DFT results

HSE06 gives interstitial hydrogen near the interfaces of SiO₂ on the polar basal faces of 4H-SiC (4.6 Å into the 4H-SiC from interface 1, the Si face, (0001), of 4H-SiC against SiO2, bonded to 1 C + 1 Si at charge +1, bonded to 3 Si at charge -1) (remark: one site in one model; a metastable level; this method missed its lab check) a transition level above valence band of 4H-SiC (+1/0) of 2.31 eV, a transition level below conduction band of 4H-SiC (+1/0) of 0.83 eV, a transition level above valence band of amorphous SiO2 (+1/0) of 4.42 eV and a transition level below conduction band of amorphous SiO2 (+1/0) of 3.05 eV. HISS gives a V_O centre in the near-interface region of the Al₂O₃/4H-SiC(0001) system (3.4 Å inside the a-Al₂O₃ layer, measured from interface 1 with the Si-face (0001) of 4H-SiC, site bonded to 3 Al atoms) (remark: one site in one model; one charge is only metastable; includes a wider rearrangement of the stack; not converged with the cell's size; a lower structure may be missing; the same calculation in HSE06 missed its lab check) a transition level above valence band of 4H-SiC (+2/+1) of 3.68 eV.